First-principles data

HSE06 ΔSCF on r²SCAN+rVV10 geometries run on β-Si3N4(10-10) slab terminated by 4.5 NH2 and 4.5 NH per square nanometer of surface, C atom (bonded to 3 H and Al; C-Al 1.96 Å) of intact adsorbed AlMe2Cl, θ = 0.76 nm⁻² (remark: not checked against measurements) finished: C 1s CLS (reference: C bonded to 3 H and Al in AlMe2Cl gas) = -2.24 eV
transition-state theory on r²SCAN+rVV10 run on amorphous In2O3, reaction In-O + H2 → In-H + H-O of one molecule with one In-O bond, at one 2.05 Å bond picked for a low product, with the attacked In bonded to 5 O, and the leaving O to 3 In at angles of 100° and 141° to the bond (remark: not checked against measurements; a learned potential made the glass; may be several orders of magnitude too high; the search is unsure in glasses with a metal; reducing the cations instead may be far more favourable; the attacked bond doesn't fully break; no tunnelling or back reaction) finished: log10 of the first-order rate constant in s⁻¹ at 25 °C for a molecule adjacent to the bond = 10.8, log₁₀ of the pseudo-first-order rate constant per bond in s⁻¹, in equilibrium with gas at 1 bar and 25 °C = -9.7
HSE06//r²SCAN+rVV10 run on rearranged configuration of a-SiO2 with free surface OH after HF adsorption at 1.4 molecules/nm², periodic surface cell, 1.45 nm² in area (remark: a rebuilt layer, which a real surface needn't reach; one patch of a glass that a learned potential made) finished: valence band maximum of the slab's upper half relative to vacuum = -9.31 eV, LUMO level of the upper half of the slab relative to vacuum = -1.78 eV
LAK with a full core hole on r²SCAN geometries run on amorphous indium-zinc oxide (5:1 In:Zn), O atom (neighbours In at 1.99 Å (which has 5 O), In at 2.07 Å (5 O), In at 2.11 Å (5 O)), sample 2, generated by quenching, no defect introduced, smeared by 1 eV, energy axis anchored to the peak position measured for ZnO (remark: not checked against measurements; a learned potential made the glass) finished: O K-edge XAS peak cross-section (1st of 4 peaks) = 0.84 Mb, cross section at the 2nd of 4 maxima in the O K-edge NEXAFS = 0.64 Mb, maximum cross-section of the 3rd of 4 peaks in the O K-edge absorption spectrum = 0.58 Mb, σ_peak (O K-edge, peak 4 of 4) = 0.41 Mb